| Crystal | System | Method | Remark | Base-10 logarithm of the uptake rate on Mo(110) relative to SiO2 at 150 °C | Base-10 logarithm of the uptake rate on Mo(110) relative to SiO2 at 250 °C | Base-10 logarithm of the uptake rate on Mo(110) relative to SiO2 at 350 °C |
|---|---|---|---|---|---|---|
| pristine Mo(110) compared to a-SiO2 with a surface OH density of 4.1 per nm² | initial uptake of tetraisopropoxohafnium with no inhibitor, precursor pressure at the surface 10 Pa | transition-state theory on optB88-vdW//r²SCAN+rVV10 (no better than guessing on published processes) | r2SCAN+rVV10 missed its lab check on sticking probabilities; first steps on ideal surfaces, not a film's selectivity; one patch of a glass that a learned potential made; the slab has a lower form; this approach missed its lab check on selectivity; uptake on Mo(110) may be too high | 0.0 | 0.0 | 0.0 |